Calculated properties

According to DFT-LDA, LiBiO3 in R-3 (on the lattice of LiNbO3) has a computed smallest direct gap of 1.725 eV. In experiments on unstrained LiBiO3 (Pccn), the band gap is 1.63 eV.